Calculated properties

| Crystal | Space group | System | Method | Typical distance from Ge to the nearest Ge [Å] | Typical distance from Ge to the nearest Ir [Å] | Typical distance from Ir to the nearest Ir [Å] |
|---|---|---|---|---|---|---|
| Ir | No. 225 | Ge randomly substituted for Ir, 5.8 for every 100 atomic sites of the perfect crystal | PBEsol | 3.50 | 2.66 | 2.69 |